{"formula": "α-cristobalite SiO2(101) with a single-silanol density of 4.9 nm⁻²", "case": "band of the twist of SiH2 bonded to N and O (one mode per cell) at the reacting site after the step O-SiMe3* + SiH2(NEt2)2 → O-SiH2(NEt2)* + SiMe3(NEt2) (earlier: SiMe3(NMe2) binds at O-H and loses NMe2 as HNMe2), A_cell = 1.6 nm²", "xc": "r²SCAN+rVV10", "remark": "the product may have lower forms", "assigned motion's contribution to the vibrational band [%]": 75}